Simulation summary

Task: estimate the r²SCAN result for Ag$_2$CuW (I4/mmm).
Answer: mean density of states in a window of roughly ±0.2 eV centred on E$_F$ 0.755 states/eV per atom, Fermi velocity averaged over the Fermi surface 3.089 10⁵ m/s, free-carrier plasma energy averaged over all directions 3.730 eV, free-carrier plasma energy in the ab plane 3.904 eV, c-axis unscreened plasma energy 3.356 eV and product of resistivity and electron mean free path, averaged over directions 12.96 10⁻¹⁶ Ω m²

Q: What does LDA give for Nb$_3$W$_5$ (I-4m2)?
A: The mean density of states in a window of roughly ±0.2 eV centred on E$_F$ is 0.469 states/eV per atom.

Task: estimate the optB88-vdW result for AuCu6Zn (P4/mmm).
Answer: mean density of states in a window of roughly ±0.2 eV centred on E$_F$ 0.259 states/eV per atom

Task: estimate the PBEsol+SOC result for Ni$_2$Si$_2$Ti (I4/mmm) (10 GPa).
Answer: mean density of states in a window of roughly ±0.2 eV centred on E$_F$ 0.734 states/eV per atom